First-principles data

DFT (PBEsol) gives Sn<sub>3</sub>Ge (C2/m) a V/N of 31.7 Å³/atom.
DFT-LDA predicts that NbSi<sub>2</sub>C<sub>3</sub> (P6<sub>3</sub>mc) has a V/N of 11.3 Å³/atom.